Ba2ZrSnO6 (space group P4/mmm) (+0.5% biaxial strain in the (001) plane) was studied in GGA-PBEsol, where its strain perpendicular to the (001) plane equals -0.278 %.
WRuO4 (space group P-421m) (+2% (001) biaxial strain) was studied in GGA-PBEsol, where its strain perpendicular to the (001) plane equals -1.955 %.
Within GGA-PBEsol, ZrCd2 (space group I4/mmm) (+3% (001) biaxial strain) is found to have a strain perpendicular to the (001) plane of -3.530 %.
Within GGA-PBEsol, matlockite-type SrFCl (space group P4/nmm) (+2.4% (001) biaxial strain) is found to have a strain perpendicular to the (001) plane of -2.537 %.
Within r²SCAN, SnGePb6 (space group P-42m) (+0.75% (001) biaxial strain) is found to have a strain perpendicular to the (001) plane of -0.966 %.
Within r²SCAN, Ag2AlInTe4 (space group I-4) (+0.8% (001) biaxial strain) is found to have a strain perpendicular to the (001) plane of -1.098 %.
Within GGA-PBE, chalcopyrite AGS (space group I-42d) (+2% (001) biaxial strain) is found to have a strain perpendicular to the (001) plane of -2.817 %.
Ba2HfPbO6 (space group P4/mmm) (+3% (001) biaxial strain) was studied in GGA-PBE, where its strain perpendicular to the (001) plane equals -1.520 %.
Within GGA-PBEsol, Ni3Al2 (space group P4/mmm) (+1.5% (001) biaxial strain) is found to have a strain perpendicular to the (001) plane of -1.803 %.
Within GGA-PBEsol, rutile TiO2 (space group P42/mnm) (+0.75% biaxial strain in the (001) plane) is found to have a strain perpendicular to the (001) plane of -0.475 %.
SnPbSi2Ge4 (space group I-4) (+2% (001) biaxial strain) was studied in r²SCAN, where its strain perpendicular to the (001) plane equals -1.605 %.
Within GGA-PBE, HgZn2Sn3P6 (space group P-4m2) (+1.5% biaxial strain in the (001) plane) is found to have a strain perpendicular to the (001) plane of -1.542 %.
Within GGA-PBE, BaAg2Se2 (space group I4/mmm) (+1% biaxial strain in the (001) plane) is found to have a strain perpendicular to the (001) plane of -0.865 %.
PbSnO3 (lead metastannate) (space group I4/m) (-2% (001) biaxial strain) was studied in GGA-PBEsol, where its strain perpendicular to the (001) plane equals 1.402 %.
LaFePtGe2 (space group I-4m2) (-3% (001) biaxial strain) was studied in GGA-PBE, where its strain perpendicular to the (001) plane equals 3.745 %.
CaCu2O4 (space group I41/a) (-1.5% biaxial strain in the (001) plane) was studied in r²SCAN, where its strain perpendicular to the (001) plane equals 0.776 %.